DFT results

* BaCa2PSb (P4mm): GGA-PBEsol mean atomic volume 36.7 Å3/atom